At the optB88-vdW//rev-vdW-DF2 level, AlF on the (321) surface of molybdenum (remark: the same calculation in rev-vdW-DF2 missed its lab check on binding energies) shows a harmonic free energy of adsorption at 10 Pa (200 °C) of -1.81 eV, a harmonic free energy of adsorption at 10 Pa (300 °C) of -1.59 eV and a harmonic free energy of adsorption at 10 Pa (400 °C) of -1.36 eV. According to RPBE, gallium monoarsenide [#216] (tensile axis ∥ [111], all other σ_ij = 0) has a true tensile stress (at 1% tensile strain) of 1.10 GPa, a true tensile stress (at 2.5% tensile strain) of 2.69 GPa, a true tensile stress (at 5% tensile strain) of 5.08 GPa, a true tensile stress (at 7.5% tensile strain) of 7.07 GPa, a true tensile stress (at 10% tensile strain) of 8.55 GPa and a true tensile stress (at 12.5% tensile strain) of 9.43 GPa. According to DD-PBE0 on HSE06 geometries, the (V_C–H_i) defect complex in 4H-carborundum [#186] (4H polytype, charge 0, spin 1/2, on the quasi-cubic site of C, about Cs symmetry, nucleus: Si with 4 C at 1.87 to 1.90 Å, 3.02 Å from the atom with the most spin, mean of 2 alike) has a net spin on the atom (in its Voronoi cell) of 0.013 electrons. At the r2SCAN+rVV10 level, polar orthorhombic (Pca21) Hf0.5Zr0.5O2 with Ce on 6.25% of the cation sites ((111) film, biaxial strain ε = +3%, one Hf15Zr15Ce2O64 quasirandom cell, lowest-lying unconstrained +P to −P path found, 32 f.u.) shows a volume per cation site (at the transition state) of 34.82 Å³ and a calculated band gap (at the transition state) of 2.41 eV. At the hybrid DFT (HSE06) level, S substitutional at the Ga site of freestanding single-layer GaS (remark: such values missed their lab check) shows a transition level above valence band (+1/0) of 0.67 eV, a transition level below conduction band (+1/0) of 2.56 eV, a transition level relative to the vacuum level (+1/0) of -6.10 eV, a transition level above valence band (0/-1) of 1.19 eV, a transition level below conduction band (0/-1) of 2.05 eV and a transition level relative to the vacuum level (0/-1) of -5.58 eV. At the r2SCAN-D4//ωB97X-D3(BJ) level, dissociative electron ionisation of isolated Ir(O2CH)3 (products: Ir(O2CH)2, rearranged O2CH⁺, 2 e⁻) (remark: not checked against measurements) shows a thermochemical threshold energy at 0 K of 11.10 eV. At the LAK on r2SCAN geometries level, an O atom (bonded to 3 Ga; 2.88 Å from the defect) at interstitial H (charge +1; as a hydroxyl; nearest metals Ga at 2.3 Å, Ga at 2.4 Å, Ga at 2.4 Å, Ga at 2.8 Å and Ga at 3.0 Å) in amorphous Ga2O3 (remark: such values missed their lab check; a learned potential made the glass) shows a quadrupole coupling C_Q of ¹⁷O of 4.02 MHz. According to rev-vdW-DF2//r2SCAN+rVV10, the reaction O-H* + HfCp(NMe2)3 → O-Hf(C5H5)(NMe2)2* + HNMe2 (HfCp(NMe2)3 = (cyclopentadienyl)tris(dimethylamido)hafnium) at a full inhibitor layer of 2,2,6,6-tetramethyl-3,5-heptanedione (enol) (bound by Hthd + OH* → C11H19O2* + H2O; 1.7 per nm²) on amorphous HfO2 with 6.7 OH/nm² (in-plane cell area 1.19 nm²) (remark: not checked against measurements; from a constrained structure, not a true saddle; one patch of a glass that a learned potential made) has a transition-state energy (relative to the separated reactants) of 3.89 eV, an activation barrier (from the adsorbed state) of 4.56 eV and a shift of the transition-state energy by the inhibitor (inhibited less uninhibited surface, each at its best site) of 5.29 eV. At the B3LYP-D4/C-PCM level, the second transition state in the aqueous oxidation of the Si-C bond of Si(OSiH3)3-CH3 (a cluster model of a low-k organosilicate) by H2O2 (3 further explicit waters, etchant at 1 mol/L, multistep oxidation; at this point: C-O forms, Si-C breaks and O-O breaks) shows a Si-C distance (bond to the leaving group) of 1.990 Å and a magnitude of the imaginary frequency of 552 cm-1. At the ωB97M-V//r2SCAN+rVV10 level, SiH2I2 adsorbed on the hydroxylated anatase TiO2 (001) surface (4.7 terminal OH nm⁻²) (coverage 0.78 per nm², reacted: split into SiH2I (on O) and I (on Ti), 1 I-Si bond opened) (remark: not checked against measurements; the real surface's reconstruction is left out; other products may be lower) shows a reactive adsorption energy from the gas (negative if exothermic) of -1.29 eV. At the DFT (r2SCAN) level, Ti replacing Si at the (112)[1-10] STGB in C11b WSi2 (most favorable segregation site, 1 solute per 0.82 nm²) shows a shortest Ti-Si distance from the solute of 2.52 Å, a shortest Ti-W distance from the solute of 2.66 Å, a Bader charge of the Ti solute of 1.34 e and a Voronoi volume of the Ti solute of 16.8 Å³. At the ωB97M-V//ωB97X-D3(BJ) level, the gas-phase dissociation HfCl3(OEt)⁻ → HfCl3 + OEt⁻ (remark: not checked against measurements) shows a dissociation energy at 0 K of 4.41 eV.